DFT results

Compound, Symmetry, Case, Method, Mean nearest-neighbor separation [Å], Distance between the top and bottom atomic planes of the slab [Å], Shortest interatomic distance [Å]
rhombohedral RhPtCu2(11-20) slab, R3m, d_slab = 6.6 Å, r2SCAN meta-GGA, 2.531, 5.225, 2.465